DFT results

Crystal; Symmetry; Case; Functional; Remark; Result
reaction Ru(EtCp)(dmpd)* + H* → Ru(EtCp)* + Hdmpd* on Ru(0001) precovered with 5.0 H per nm²; -; 1.59 nm² cell, Hdmpd: 2,4-dimethyl-1,3-pentadiene, dmpd: 2,4-dimethylpentadienyl; harmonic transition-state theory on r2SCAN+rVV10//rev-vdW-DF2; "the same calculation in rev-vdW-DF2 missed its lab check on clean surfaces' barriers; the barrier may be too high, as the path starts above the reactants' lowest state; the search may have missed a lower arrangement of the layer; the barrier may be too low, as DFT didn't follow the whole path; DFT didn't follow the whole path; may be too fast, as any rise to the separated fragments isn't counted"; "base-10 logarithm of the per-site forward rate constant in s⁻¹ at 200 °C and unit coverages -0.8; base-10 logarithm of the per-site forward rate constant in s⁻¹ at 300 °C and unit coverages 1.6; base-10 logarithm of the per-site forward rate constant in s⁻¹ at 400 °C and unit coverages 3.3"
adsorbate-free Mo(110); -; "surface Mo atom (bonded to 10 Mo, and to 3 C of the adsorbate; 0.1 Å above the adsorbate-free surface's top heavy atom) beside reacted PhSH (split into C6H5S (on Mo) and H (on Mo)), at a coverage of 0.89/nm²"; PBEsol ΔSCF on r2SCAN+rVV10 geometries; "its lab check passed, but had no case like this; other products may be lower"; "Mo 3d5/2 XPS peak position on a Fermi-referenced binding-energy scale calibrated with one measured line 227.79 eV; ΔBE(Mo 3d5/2) vs. the substrate peak -0.10 eV"
ZrF4(-111) in the β phase; -; reaction ZrCl2* + F* + HCl(g) → ZrCl3* + HF(g) at a top Zr atom (originally bonded to 6 F), lateral cell area of 1.80 nm²; ωB97M-V//r2SCAN+rVV10; "not checked against measurements; a state may be metastable"; ΔE of ligand uptake 0.49 eV
Si46N32C26H28 model of a-SiCN:H at 21 at% H; -; one CO molecule, bottleneck in one cell, ring of 11 Si + 7 C + 4 N, center 1.87 Å from the closest atom of the pristine glass, closest contact d(O–H) = 2.07 Å; r2SCAN+rVV10; "not checked against measurements; the glass is a bond-switching model; for the intact gas, which may also react with the glass; counted from a lower form of the glass"; diffusion activation energy ED (maximum along the most favourable pathway through the glass, measured from the most stable site) 0.86 eV
reaction Rh(hfac)(CO)2(g) → RhF3(s) + 4 C(s) + CHF3(g) + 2 CO2(g); -; hfac: hexafluoroacetylacetonate; RPBE//rev-vdW-DF2; this method missed its lab check, putting depositions too far uphill; "reaction energy (electronic) -1.55 eV; free energy change of the reaction at 200 °C, 1 bar of each gas -2.60 eV; free energy change of the reaction at 300 °C, 1 bar of each gas -2.80 eV; free energy change of the reaction at 400 °C, 1 bar of each gas -3.00 eV"
the gas-phase ion-pair formation e⁻ + Sb(NMe2) → Sb⁻ + NMe2⁺ + e⁻; -; -; ωB97M-V//ωB97X-D3(BJ); "not checked against measurements; a ground state's spin is unsure; the ion is taken intact, though it has a lower isomer"; 0 K thermochemical threshold energy 9.63 eV
gas-phase dissociative ionization e⁻ + ZnMe2(OMe2) → ZnMe2 + Me2O⁺ + 2 e⁻; -; -; ωB97M-V//ωB97X-D3(BJ); not checked against measurements; 0 K thermochemical threshold energy 9.98 eV
gas-phase dissociation RuCp(SiH3)(CO)2⁻ → RuCp(SiH3)(CO)⁻ (rearranged) + CO; -; -; ωB97M-V//ωB97X-D3(BJ); not checked against measurements; energy of dissociation at 0 K 0.74 eV
amorphous oxide with a metal composition of In:Ga:Zn = 1:1:2; -; "O atom (bonded to 1 In and 3 Zn; to 1 In and 2 Zn without the defect; 2.41 Å from the defect) at interstitial H (charge -1; as H on metal; nearest metals In at 1.8 Å, In at 2.0 Å, In at 2.9 Å, Zn at 3.0 Å and Zn at 3.0 Å)"; r²SCAN; "not checked against measurements; a learned potential made the glass; usually not the lowest form at this charge; includes a lasting rearrangement of the glass; without the cell's charged background, about 0.2 eV higher per unit of positive charge; with the core hole its sign may differ"; "O 1s XPS binding energy shift (initial-state approximation) referenced to the mean of all O sites in the defect-free film -0.30 eV; ΔEB(O 1s, initial state) with respect to the same site in the defect-free cell -0.13 eV"
MoSi2; I4/mmm, No. 139; free-standing 1.13 nm thick (110) film, number of atomic layers: 5, T: 300 K, transport axis: [1-10]; PBEsol + non-self-consistent spin-orbit coupling on rescaled r2SCAN geometries; not checked against measurements; "ballistic conductance per unit width G/W 5.65 G₀/nm; G_ballistic/A 0.387 ×10¹⁵ S/m²; specific ballistic conductance (G/A) divided by its bulk value 3.20; conductivity relative to bulk at the same constant relaxation time 2.23"
monoclinic HfO2; P21/c; interstitial Co, charge +3, spin 1, about Ci symmetry, nucleus: Co with 4 O at 1.82 to 1.84 Å and 2 Hf at 2.59 Å, part of the defect and with the most spin; r2SCAN on HSE06 geometries; -; ∫(ρ↑ − ρ↓) dV over the atom's Voronoi cell 1.761 electrons
reaction Ru(CH3C(CH2)C(CH2)CH2)* → Ru* + CH3C(CH2)C(CH2)CH2* on Ru/Si-terminated CsCl-type RuSi(110); -; -; harmonic transition-state theory on rev-vdW-DF2; "this method missed its lab check on barriers; a much lower path may exist; DFT didn't follow the whole path"; "log10(k1/s⁻¹), forward step, T = 200 °C -16.3; log10(k1/s⁻¹), forward step, T = 300 °C -11.0; log10(k1/s⁻¹), forward step, T = 400 °C -7.3; log10(k_rev/s⁻¹) at 300 °C, per site at unit coverages 0.8"
a regular Si-O bond near the interface of amorphous HfO2 on amorphous SiO2; -; 1.3 Å into the amorphous SiO2 from interface 1, total charge 0, reaction: Si-O + H2 → Si-H + H-O; r2SCAN + harmonic transition-state theory; "one path at one site in one model; the products have a lower arrangement; only H's modes are counted; no tunnelling; not checked against measurements"; "deuterium kinetic isotope effect (kH/kD) for the backward reaction at 125 °C 3.3; deuterium kinetic isotope effect (kH/kD) for the backward reaction at 400 °C 2.1"
gaseous Nb(OEt)5⁺; -; doublet, cation of: pentaethoxoniobium; ωB97X-D3(BJ); -; "stockholder (Hirshfeld) charge on Nb 1.00 e; least positive Hirshfeld charge on one ethoxo ligand -0.08 e; most positive Hirshfeld charge on one ethoxo ligand 0.23 e; Hirshfeld atomic spin population of niobium 0.00; lowest Hirshfeld spin population on one ethoxo ligand 0.00; highest Hirshfeld spin population on one ethoxo ligand 0.96"
a shorted capacitor of polar (Pca21) ZrO2 (001) between CoAl(110) electrodes; -; 8 cation planes thick, CsCl-type CoAl strained to fit the film, abrupt single-domain model, polarization counted from cubic fluorite, at the interface that the polarization points away from; r2SCAN+rVV10; "not checked against measurements; the electrode is strained by up to 6.5%"; "distance between the film's outermost cation plane and the first electrode plane 2.82 angstrom; buckling of the first electrode layer 0.77 angstrom; Bader charge summed over the near half of the electrode, per interface area 4.87 e/nm²; average atoms-in-molecules (AIM) charge q(O) of the film's outermost oxygen -1.46 e; height of the film's outermost O atom relative to its last cation plane 1.45 angstrom"
amorphous phase of InGaZnO4 (270 K/ps quench); -; "O atom (bonded to 1 In, 2 Ga and 1 Zn; 3.73 Å from the defect) at interstitial H (charge +1; as a hydroxyl; nearest metals Ga at 2.3 Å, Zn at 2.5 Å, Zn at 2.6 Å, Ga at 2.6 Å and Zn at 2.8 Å)"; LAK on r2SCAN geometries; "such values missed their lab check; a learned potential made the glass; includes a lasting rearrangement of the glass"; nuclear quadrupole coupling constant C_Q of ¹⁷O 3.38 MHz
single Ir self-adatom on Ir(111) under 3% biaxial tension; -; -; GGA-PBEsol; the same calculation in r2SCAN+rVV10 missed its lab check on metal adatoms; adsorption energy relative to the free atom (negative = bound) -6.780 eV
amorphous oxide with a metal composition of In:Ga:Zn = 3:1:2; -; "O atom (bonded to 1 In, 1 Ga and 1 Zn; 2.42 Å from the defect) at interstitial H (charge -1; as a hydroxyl; nearest metals In at 2.4 Å, In at 2.5 Å, Ga at 2.6 Å, Zn at 2.7 Å and Zn at 2.8 Å)"; r²SCAN; "such values missed their lab check; a learned potential made the glass; metals trap two of the electrons, and in HSE06 such forms are almost never as stable as charge +1"; "nuclear quadrupole coupling constant C_Q of ¹⁷O 5.18 MHz; EFG asymmetry parameter η 0.52"
gaseous Ru(CO)3(PMe3)⁺; -; doublet, cation of: tricarbonyl(trimethylphosphine)ruthenium; ωB97X-D3(BJ); -; maximum C–Ru–P valence angle 179 deg
the reaction O2* → 2 O* on Rh(111) precovered with 1.9 (EtCp) per nm²; -; 1.57 nm² cell; harmonic transition-state theory on RPBE//rev-vdW-DF2; any barrier to entering the layer is left out; log10 γ (reaction probability per gas-phase collision with the surface, no blocking by the layer, 300 °C) 0.0
gaseous MoMe(CO)2⁻; -; triplet, anion of: dicarbonyl(methyl)molybdenum; PBE0-D3(BJ)//ωB97X-D3(BJ); a ground state's spin is unsure; ΔE(triplet → singlet) excluding zero-point energy 0.05 eV
bare (100) face of TiN; -; "reaction HfCp(NMe2)3 → C11H22HfN3* + H* (by C-H scission, with the H going to the surface's N; HfCp(NMe2)3 = (cyclopentadienyl)tris(dimethylamido)hafnium), 1.16 nm² supercell, gas pressure 10 Pa"; transition-state theory on optB88-vdW//r2SCAN+rVV10; "r2SCAN+rVV10 missed its lab check on sticking probabilities; crowded by its periodic images; the product can fall back, so it assumes a further step that takes 1 s; with estimated vibrations"; "log10 of the site-normalised net rate (s⁻¹) at 150 °C, parallel reactions not considered -12.8; log10 of the site-normalised net rate (s⁻¹) at 250 °C, parallel reactions not considered -11.9; log10 of the site-normalised net rate (s⁻¹) at 350 °C, parallel reactions not considered -13.1; log10 of the site-normalised net rate (s⁻¹) at 450 °C, parallel reactions not considered -14.0"
first intermediate in the aqueous cleavage of the W-O bond of WO2(OH)-OWO2OH (a cluster model of WO3) by acetic acid; -; "3 further explicit waters, etchant at 1 mol/L, a path on which the metal first binds the new group; at this point: with the bond whole and a new group other than water on the metal"; B3LYP-D4/C-PCM; -; W–O distance to the leaving group 1.982 angstrom
gas-phase reaction SeH(OSiMe3) → Se + SiMe3(OH); -; -; transition-state theory on ωB97M(2)//PBE0-D3(BJ); "not checked against measurements; the products need a change of spin"; "log10 of the high-pressure-limit rate constant in s⁻¹ at 200 °C -6.0; log10 of the high-pressure-limit rate constant in s⁻¹ at 300 °C -2.6; log10 of the high-pressure-limit rate constant in s⁻¹ at 400 °C -0.3"
silicon–chromium neutral-atom pair in isolation; -; energetically most favorable electronic state identified; scalar-relativistic r2SCAN; -; "E_HOMO at R = 0.15 Å -8.08 eV; E_HOMO at R = 0.2 Å -6.73 eV; E_HOMO at R = 0.25 Å -5.74 eV; E_HOMO at R = 0.3 Å -4.80 eV; E_HOMO at R = 0.35 Å -4.51 eV; E_HOMO at R = 0.4 Å -5.09 eV"
C; Fd-3m, No. 227; vacancy, spin state with total moment 1 μB for defect charge +1 and 0 μB for defect charge 0; HSE06; "the spin is unsure; may be a broken-symmetry spin state; such values missed their lab check"; "emission linewidth at 0 K for electron capture by the +1 charge state 0.24 eV; luminescence band width at 0 K for capture of a hole by the defect with charge 0 0.24 eV"
formerly bare MgO(100) after exchanging 0.7 O per nm² for Cl at 2 Cl per O; -; lateral cell area of 1.41 nm²; r2SCAN+rVV10; from a provisional projection; "avg. ICOHP (Mg–O back bonds, intact), before modification, surface Mg binding 1 added Cl -1.36 eV; mean ICOHP per intact Mg–O back bond in the modified surface, surface Mg carrying 1 added Cl -1.37 eV"
rutile SnO2; P4_2/mnm, No. 136; Sn vacancy, charge -1, spin 1/2, about C1 symmetry, nucleus: O with 1 O at 1.31 Å and 1 Sn at 2.39 Å, part of the defect and with the most spin; PBEsol on HSE06 geometries; the state is in doubt; "¹⁷O hyperfine coupling (Axx + Ayy + Azz)/3 -28.3 MHz; anisotropic part b of the ¹⁷O hyperfine interaction (A∥ = a_iso + 2b) -88.8 MHz; eQV_zz/h at the ¹⁷O nucleus 14.5 MHz; ∫(ρ↑ − ρ↓) dV over the atom's Voronoi cell 0.528 electrons"
MeC(NMe)2* + HCOOH* → MeC(NMe)(NHMe)* + HCOO* on Cu(111); -; HMe-amd: N,N'-dimethylacetamidine, Me-amd: N,N'-dimethylacetamidinate; harmonic transition-state theory on RPBE//rev-vdW-DF2; -; "base-10 logarithm of the per-site forward rate constant in s⁻¹ at 200 °C and unit coverages 9.3; base-10 logarithm of the per-site forward rate constant in s⁻¹ at 300 °C and unit coverages 9.7; base-10 logarithm of the per-site forward rate constant in s⁻¹ at 400 °C and unit coverages 9.9; log10(k_rev/s⁻¹) at 300 °C, per site at unit coverages 6.6"
the reaction Al(CH3CH(CH2)CH3)3* + TiI4* → Al(CH3CH(CH2)CH3)3I* + TiI3* on Al-terminated Al3Ti(110); -; -; harmonic transition-state theory on optB88-vdW//rev-vdW-DF2; the same calculation in rev-vdW-DF2 missed its lab check on barriers; "base-10 logarithm of the per-site forward rate constant in s⁻¹ at 200 °C and unit coverages 12.1; base-10 logarithm of the per-site forward rate constant in s⁻¹ at 300 °C and unit coverages 12.3; base-10 logarithm of the per-site forward rate constant in s⁻¹ at 400 °C and unit coverages 12.4; log10(k_rev/s⁻¹) at 300 °C, per site at unit coverages 10.3"
gas-phase dissociative electron attachment e⁻ + GaCl2(Me-amd) → GaCl(Me-amd)⁻ + Cl; -; Me-amd: N,N'-dimethylacetamidinato; ωB97M-V//ωB97X-D3(BJ); not checked against measurements; 0 K thermochemical threshold energy 2.62 eV
perovskite (SrTiO3)_8 containing 1 Sr-site La and 1 O-site N; -; stress-free P1 cell, most stable ordering found, pseudocubic frame with a ≤ b ≤ c, single-domain state at 0 K, strain held fixed; GGA-PBEsol; "the same calculation in r2SCAN+rVV10 missed its lab check; a very soft mode makes the permittivity uncertain along one axis; functionals disagree on whether it's polar; the cell is polar, so this may be a frozen ferroelectric's response; omits the quantum motion that keeps real SrTiO3 non-polar"; "min. principal dielectric constant (static) 205; principal static dielectric constant ε2 (ε1 ≤ ε2 ≤ ε3) 270; static relative permittivity εr (maximum principal value) 402"